DFT results

With DFT (PBEsol), we obtain for orthorhombic VHf₃CN₃ [No. 47] (remark: without LO-TO splitting) a highest phonon wavenumber at q = 0 (without LO–TO splitting) of 670 cm⁻¹.